1. NaCsSe (No. 129), neutral Se self-interstitial, supercell of 24 atoms: HSE06 hybrid DFT calculated maximum gap around the Fermi energy 2.972 eV, calculated HOMO-LUMO gap 2.972 eV